r²SCAN+U run on CaCuO2 (space group C2/m) finished: E_form = -2.02 eV atom⁻¹
r2SCAN run on BaAg2Ga5 (space group Immm) finished: E_form = -0.22 eV atom⁻¹
r²SCAN+rVV10 run on AuIn2Se (space group Cmc21) finished: E_form = -0.41 eV atom⁻¹
r2SCAN run on V6AlAs (space group Pm-3) finished: E_form = -0.35 eV atom⁻¹
r2SCAN run on Sc2Pt9Au (space group P4/mmm) finished: E_form = -0.73 eV atom⁻¹
r²SCAN+rVV10 run on ordered Cs0.5Rb0.5HCl2 (space group I422) finished: E_form = -1.51 eV atom⁻¹
r2SCAN run on PbMoO3(SeO3) (space group P-1) finished: E_form = -1.57 eV atom⁻¹
r²SCAN+rVV10 run on SAt2O6 (space group C2/c) finished: E_form = -0.82 eV atom⁻¹
r2SCAN run on Pt2Ga (space group Pnma) finished: E_form = -0.58 eV atom⁻¹
r²SCAN+U run on Ga2TiF8 (space group C2/m) finished: E_form = -3.02 eV atom⁻¹
r2SCAN run on ZrTi3Zn (space group Cmcm) finished: E_form = -0.08 eV atom⁻¹
r²SCAN+rVV10 run on KTl2BSe3 (space group P21/m) finished: E_form = -0.62 eV atom⁻¹